{"formula": "LaTiSbO6", "sg": "#149", "xc": "PBEsol, Reuss's bound at 300 K", "PBEsol-calculated K_Reuss at 300 K [GPa]": 132}
{"formula": "Ag2GeTe3", "sg": "Imm2", "xc": "r²SCAN+rVV10", "cell volume per atom [Å^3/atom]": 30.8}
{"formula": "RhIrTe4", "sg": "#31", "xc": "r²SCAN", "formation energy from the elements [eV per atom]": -0.39}
{"formula": "Pb2MnNbO6", "sg": "Cm", "xc": "r²SCAN+U", "net spin moment [μ_B/atom]": 0.00}
{"formula": "ordered LiI0.5Br0.5", "sg": "#146", "xc": "PBE", "bulk modulus [GPa]": 7}
{"formula": "Os2Si", "sg": "#225", "xc": "r²SCAN", "density [g/cm^3]": 15.26, "decomposition energy (negative if stable) [meV/atom]": 467, "cohesive energy [eV per atom]": 6.75, "total DOS at the Fermi energy [per eV per atom]": 1.08}
{"formula": "Sr2VMoO6", "sg": "#42", "xc": "r²SCAN+U", "formation energy from the elements [eV per atom]": -2.79}
{"formula": "V2MoSi6", "sg": "#21", "xc": "r²SCAN", "net spin moment [μ_B/atom]": 0.00}
{"formula": "tetragonal CrB", "xc": "r²SCAN", "maximum local magnetic moment [Bohr magnetons]": 0.45, "spontaneous magnetization [T]": 0.00, "absolute spin polarisation at the Fermi level [%]": 0.0, "magnetic energy difference ΔE = E_other − EFM (lowest-energy other order) [meV per magnetic atom]": -2}
{"formula": "Ba4Mo13O14N7", "sg": "#53", "xc": "r²SCAN", "remark": "the magnetic order is undecided", "net spin moment [μ_B/atom]": 0.07}
{"formula": "GdRh3Se", "sg": "#221", "xc": "r²SCAN", "net spin moment [μ_B/atom]": 0.00}
{"formula": "Eu3(PO4)2", "sg": "#166", "xc": "PBE", "formation energy from the elements [eV per atom]": -2.79}
{"formula": "Fe2V2O5F3", "sg": "#6", "xc": "r²SCAN+U", "remark": "the magnetic order is undecided", "maximum local magnetic moment [Bohr magnetons]": 3.93, "spontaneous magnetization [T]": 0.63, "magnetic energy difference ΔE = E_other − EFM (lowest-energy other order) [meV per magnetic atom]": -90.5}
{"formula": "FeNb2S4", "sg": "Cc", "xc": "r²SCAN+rVV10", "net spin moment [μ_B/atom]": 0.00}
{"formula": "Ti8O11", "sg": "C2/m", "xc": "r²SCAN+U", "net spin moment [μ_B/atom]": 0.00}
{"formula": "Sr3CdPb2", "sg": "#164", "xc": "PBE", "net spin moment [μ_B/atom]": 0.00}